When an O atom (bonded to 1 Ga and 2 Zn; 3.39 Å from the defect) at interstitial H (charge -1; as H on metal; nearest metals Zn at 1.7 Å, Zn at 1.8 Å, Zn at 1.9 Å, Zn at 2.6 Å and Zn at 3.3 Å) in Ga-Zn-O in the amorphous phase (Ga:Zn at. ratio 1:2) is calculated with HSE06 on r²SCAN geometries (remark: such values missed their lab check; a learned potential made the glass; usually not the lowest form at this charge), the ¹⁷O C_Q is 4.14 MHz.